First-principles data

Calculations on KNa2MgH5 (Immm) with r2SCAN yield a mean Bader charge (K) of 0.79 e, a mean Bader charge (Na) of 0.84 e, a mean Bader charge (Mg) of 1.65 e and a mean Bader charge (H) of -0.83 e.
Calculations on Pt9Sc2Sr (R-3m, #166) with r2SCAN yield a mean Bader charge (Sr) of 1.43 e, a mean Bader charge (Sc) of 1.75 e and a mean Bader charge (Pt) of -0.55 e.
With r²SCAN+U+rVV10, we obtain for Ca3VI8 (R-3m) a mean Bader charge (Ca) of 1.51 e, a mean Bader charge (V) of 1.24 e and a mean Bader charge (I) of -0.72 e.
With r2SCAN, we obtain for MoVN2 (P63/mmc, #194) a mean Bader charge (V) of 1.50 e, a mean Bader charge (Mo) of 1.54 e and a mean Bader charge (N) of -1.52 e.
Calculations on LaAgMo2O8 (silver lanthanum molybdate) (P-3m1, #164) with r2SCAN yield a mean Bader charge (Ag) of 0.75 e, a mean Bader charge (La) of 2.29 e, a mean Bader charge (Mo) of 2.72 e and a mean Bader charge (O) of -1.06 e.
Calculations on Au2Pd5Te (I4/mmm, #139) with r2SCAN yield a mean Bader charge (Pd) of -0.03 e, a mean Bader charge (Au) of -0.12 e and a mean Bader charge (Te) of 0.38 e.
Calculations on C6H15N3O7 (P21) with r²SCAN+rVV10 yield a mean Bader charge (C) of 0.68 e, a mean Bader charge (H) of 0.28 e, a mean Bader charge (O) of -0.97 e and a mean Bader charge (N) of -0.48 e.
With r²SCAN+U, we obtain for Ba2SrCu3O6 (P4/mmm) a mean Bader charge (Ba) of 1.55 e, a mean Bader charge (Sr) of 1.59 e, a mean Bader charge (Cu) of 0.89 e and a mean Bader charge (O) of -1.23 e.
With r²SCAN+U, we obtain for VRa2Si2O8 (P4bm, #100) a mean Bader charge (Ra) of 1.70 e, a mean Bader charge (V) of 2.17 e, a mean Bader charge (Si) of 3.31 e and a mean Bader charge (O) of -1.52 e.
Calculations on MnNiMg30O32 (P4/mmm, #123) with r²SCAN+U yield a mean Bader charge (Mg) of 1.74 e, a mean Bader charge (Ni) of 1.24 e, a mean Bader charge (Mn) of 1.47 e and a mean Bader charge (O) of -1.72 e.
With r2SCAN, we obtain for pyrochlore La2Ti2O7 (Fd-3m) a mean Bader charge (La) of 2.15 e, a mean Bader charge (Ti) of 2.37 e and a mean Bader charge (O) of -1.29 e.
Calculations on V2Hf3Ge3 (P63/mcm, #193) with r2SCAN yield a mean Bader charge (Hf) of 1.19 e, a mean Bader charge (V) of 0.74 e and a mean Bader charge (Ge) of -1.68 e.
With r²SCAN+U+rVV10, we obtain for TlCaCrCl6 (P-31c) a mean Bader charge (Tl) of 0.80 e, a mean Bader charge (Ca) of 1.60 e, a mean Bader charge (Cr) of 1.67 e and a mean Bader charge (Cl) of -0.68 e.
With r2SCAN, we obtain for CaIn3Sn2 (Cmmm) a mean Bader charge (Ca) of 1.32 e, a mean Bader charge (In) of -0.21 e and a mean Bader charge (Sn) of -0.34 e.
Calculations on Na3LiRu2O6 (C2/m) with r2SCAN yield a mean Bader charge (Na) of 0.87 e, a mean Bader charge (Li) of 0.90 e, a mean Bader charge (Ru) of 1.78 e and a mean Bader charge (O) of -1.18 e.
With r2SCAN, we obtain for Ir2Re (Cmcm, #63) a mean Bader charge (Re) of 0.68 e and a mean Bader charge (Ir) of -0.34 e.
With r2SCAN, we obtain for PtRu (Pmmn, #59) a mean Bader charge (Ru) of 0.27 e and a mean Bader charge (Pt) of -0.27 e.
Calculations on NaTl2MnCl5 (Cmc21) with r²SCAN+U+rVV10 yield a mean Bader charge (Na) of 0.87 e, a mean Bader charge (Tl) of 0.74 e, a mean Bader charge (Mn) of 1.46 e and a mean Bader charge (Cl) of -0.76 e.
With r2SCAN, we obtain for Ga3Ag2Ba2 (C2/m, #12) a mean Bader charge (Ba) of 1.15 e, a mean Bader charge (Ag) of -0.56 e and a mean Bader charge (Ga) of -0.39 e.
Calculations on Rh2SrGeAs (I4mm, #107) with r2SCAN yield a mean Bader charge (Sr) of 1.41 e, a mean Bader charge (Rh) of -0.47 e, a mean Bader charge (Ge) of -0.02 e and a mean Bader charge (As) of -0.46 e.
With r2SCAN, we obtain for NiPd6Au2 (C2/m) a mean Bader charge (Ni) of 0.47 e, a mean Bader charge (Pd) of -0.04 e and a mean Bader charge (Au) of -0.12 e.
With r2SCAN, we obtain for Ir5Ru3 (I-4m2, #119) a mean Bader charge (Ru) of 0.29 e and a mean Bader charge (Ir) of -0.18 e.
With r2SCAN, we obtain for YbPd2Si (Pnma) a mean Bader charge (Yb) of 1.50 e, a mean Bader charge (Pd) of -0.80 e and a mean Bader charge (Si) of 0.11 e.
Calculations on AuSrSb (P63/mmc, #194) with r²SCAN+rVV10 yield a mean Bader charge (Sr) of 1.46 e, a mean Bader charge (Au) of -0.89 e and a mean Bader charge (Sb) of -0.57 e.
With r2SCAN, we obtain for CsRb4K3F8 (R-3m) a mean Bader charge (Cs) of 0.88 e, a mean Bader charge (Rb) of 0.88 e, a mean Bader charge (K) of 0.88 e and a mean Bader charge (F) of -0.88 e.
With r2SCAN, we obtain for BiGaAl2O6 (C2/c) a mean Bader charge (Bi) of 2.02 e, a mean Bader charge (Ga) of 1.93 e, a mean Bader charge (Al) of 2.58 e and a mean Bader charge (O) of -1.52 e.
Calculations on Zr2Co2Ir (Immm) with r2SCAN yield a mean Bader charge (Zr) of 1.57 e, a mean Bader charge (Co) of -0.74 e and a mean Bader charge (Ir) of -1.67 e.
Calculations on WSe4Cl (P-1, #2) with r²SCAN+rVV10 yield a mean Bader charge (W) of 1.35 e, a mean Bader charge (Se) of -0.20 e and a mean Bader charge (Cl) of -0.55 e.
Calculations on Sc4Ru2CuZn (R-3m) with r2SCAN yield a mean Bader charge (Sc) of 1.49 e, a mean Bader charge (Ru) of -1.99 e, a mean Bader charge (Cu) of -1.09 e and a mean Bader charge (Zn) of -0.87 e.
Calculations on AuTeSe4 (C2/m, #12) with r²SCAN+rVV10 yield a mean Bader charge (Au) of 0.11 e, a mean Bader charge (Te) of 0.41 e and a mean Bader charge (Se) of -0.13 e.
Calculations on Pd3Sc2Si (P63/mmc, #194) with r2SCAN yield a mean Bader charge (Sc) of 1.60 e, a mean Bader charge (Pd) of -1.04 e and a mean Bader charge (Si) of -0.06 e.
With r2SCAN, we obtain for Rh3TaLa2Ge4 (P-4m2, #115) a mean Bader charge (La) of 1.57 e, a mean Bader charge (Ta) of 1.03 e, a mean Bader charge (Rh) of -0.96 e and a mean Bader charge (Ge) of -0.33 e.